Computed values

Calculations on TlZr3N2 [P63/mmc, #194] with the Boltzmann equation for a metal (on r²SCAN's electron-phonon coupling, with PBEsol's spin-orbit correction) yield an electronic mean free path ℓ at T = 300 K from r²SCAN, with any spin–orbit coupling correction included of 2.7 nm, a resistivity due to phonon scattering at 300 K, calculated with the r2SCAN functional and any correction for spin-orbit interaction of 97.08 μΩ·cm, a r2SCAN resistivity of a square wire of width 8 nm at 300 K, including any spin-orbit correction of 130.5 μΩ·cm, an electron transport relaxation time τtr at 300 K (Drude model, r2SCAN, incl. any SOC correction) of 6.3 fs, a maximum-to-minimum directional resistivity ratio from r2SCAN with any spin-orbit coupling correction of 1.04 and a ρph(300 K) along the best-conducting direction (r2SCAN, SOC-corrected where applicable) of 95.90 μΩ·cm.

Calculations on Cd2GeTe4 [I-4, #82] with DD-RSH-CAM with spin-orbit coupling yield a calculated E_gap of 1.16 eV.

With r2SCAN meta-GGA, we obtain for LiHoSe2 [R-3m, #166] a B0 of 45 GPa.

Calculations on LuAlSi [Cmcm] with r2SCAN meta-GGA yield a volume per atom of 18.4 A^3/atom.

Calculations on antimony selenobromide [Pnma, #62] with HSE06+D3 yield a formation enthalpy of -0.46 eV atom⁻¹.

When Ba2SiO4 (Pnma) is measured, the formation enthalpy is -3.3874 eV/atom (298 K). Calculations on orthorhombic barium orthosilicate [Pnma, #62] with r²SCANh yield a formation enthalpy of -3.28 eV atom⁻¹.

Calculations on SrAlSi [P-6m2] with r2SCAN meta-GGA yield a B0 of 56 GPa.

With r²SCAN+rVV10, with independent particles, we obtain for La4CO3 [Cmmm, #65] a thin-film extinction coefficient (k) at λ = 193 nm of 1.05 and a film n at 193 nm of 2.35.

Calculations on Ag2SbSe3(102) surface [Pnma, #62] with r²SCAN+rVV10 yield a work function φ of 5.23 eV.

Calculations on BaAu2GeS4 [I222] with AMSET (on HSE06's bands) yield a μe in the photodiode of 40.5 cm2/V·s and a μp in the photodiode of 20.7 cm2/V·s.

With r2SCAN meta-GGA, we obtain for wurtzite GaAs [P63mc] a maximum acousto-optical figure of merit n⁶p²/(ρv³) for longitudinal sound waves of 54.57 10⁻¹⁵ s³/kg, a highest value of the Brillouin figure n⁷p²/(ρv) of 1292 10⁻⁹ m² s/kg, a mean refractive index change per unit pressure of -26.24 10⁻³ per GPa and a largest stress-optical coefficient of 16.93 per TPa.

Calculations on Sr3ThSe7 [Imm2] with r²SCAN+rVV10 yield a formation enthalpy of -1.84 eV atom⁻¹.

Calculations on SrMg2Ga2N4 [Cm, #8] with HSE06 hybrid DFT yield a lattice thermal conductivity along the most conductive direction at 300 K from the Boltzmann transport equation with HSE06 of 13.13 W/(m·K).

With r²SCAN+U, we obtain for Sr3MnTi2O9 [P-3m1, #164] a maximum atomic magnetic moment μ_max of 2.55 Bohr magnetons, a magnetisation μ0M of 0.00 T and an E(lowest non-FM order) − E(FM) of -10 meV per magnetic atom.

With r²SCAN with the gap of HSE06, with independent particles, we obtain for tristrontium silicate [I4/mcm, #140] a thin-film extinction coefficient (k) at λ = 193 nm of 0.05 and a film n at 193 nm of 2.16.

Calculations on SrZn5 [P6/mmm, #191] with r2SCAN meta-GGA yield a ρph(300 K) along the best-conducting direction (r2SCAN, SOC-corrected where applicable) of 11.29 μΩ·cm.

With HSE06 hybrid DFT, we obtain for zirconium dioxide [P42/nmc, #137] a magnetization M of 0.00 μ_B/atom.

With HSE06 hybrid DFT, we obtain for Rb2PdP2 [Cmcm] a calculated lowest direct bandgap of 2.09 eV and a calculated band-gap energy (incl. SOC) of 1.80 eV.

With HSE06 hybrid DFT, we obtain for RbCuHfSe3 [P21/m, #11] a magnetization M of 0.00 μ_B/atom.

Calculations on La3RhPd [P21/c] with r²SCAN, for the best-conducting or the mean polarisation (remark: above a zero of ε1 at 2.74 eV that is too damped to count) yield a lowest plasmon energy (best-conducting or mean polarization) of 10.64 eV.

Calculations on MgHgO2 [R-3m, #166] with r²SCAN, on the structure from r²SCAN, of the electrons alone, at long wavelengths yield a refractive index n (r2SCAN) of 2.199 and a birefringence Δn (r2SCAN) of 0.261.

Calculations on Al3Si [Pm-3m, #221] with r²SCAN+rVV10 yield a mean linear thermal expansion coefficient at 300 K within the full quasi-harmonic approximation (r2SCAN) of 26.8 ×10⁻⁶ K⁻¹, an absolute ratio of negative- to positive-Grüneisen mode contributions to thermal expansion at 300 K, calculated with r²SCAN of 0.00 % and an E·⟨αL⟩² (⟨αL⟩ from vdW-corrected r2SCAN at T = 300 K) of 32.1 J/(m³ K²).

With r²SCAN+rVV10, we obtain for Ba5Sb4 [Cmce] a modulus of rigidity of 16 GPa and a modulus of elasticity of 40 GPa.

With HSE06 hybrid DFT, we obtain for SnSiO4 [P3121, #152] a calculated E_gap of 4.87 eV.